DFT results

Calculations on L10 NiZn with DFT-PBE yield a net spin moment of 0.00 μ_B/atom.
With DFT (r2SCAN), we obtain for Hg3CdS4 (space group P3121) a heat of formation of -0.33 eV/atom.
With DFT-PBEsol, we obtain for CuH2F4 (space group P21/c) a bandwidth W of the frontier d band of 1.40 eV, a t_max (frontier d bands) of 0.188 eV, an effective lattice dimensionality set by the strong intersite hopping amplitudes of 2 and a spread in frontier d-orbital energies εd of 0.38 eV.
With a test of r2SCAN+U+rVV10's magnetic order (no splitting calculated), we obtain for monoclinic Tl₂CoI₄ (space group P2₁/m) an average altermagnetic splitting ⟨ΔE⟩ from HSE06 of 0.000 eV.
With r2SCAN+D4, we obtain for hexagonal NbTeSe (space group P6₃mc) (remark: the magnetic order is undecided) a maximum on-site magnetic moment of 0.51 Bohr magnetons, a saturation magnetization of 0.13 T, a Fermi-level spin polarization magnitude of 60 % and an energy advantage of parallel spin alignment over the best alternative arrangement of 1 meV per magnetic atom.
With DFT (r2SCAN), we obtain for tetragonal Li₄NpO₅ (space group I4/m) a modulus of elasticity in shear of 59 GPa and an elastic modulus (E) of 146 GPa.
With GW (G0W0@r2SCAN), we obtain for CsMgBr3 (space group P63/mmc) a calculated band gap of 7.04 eV.
Calculations on YMoIBr5 (space group F222) with r2SCAN+rVV10 yield a maximum on-site magnetic moment of 2.16 Bohr magnetons, a saturation magnetization of 0.00 T and an energy advantage of parallel spin alignment over the best alternative arrangement of -6 meV per magnetic atom.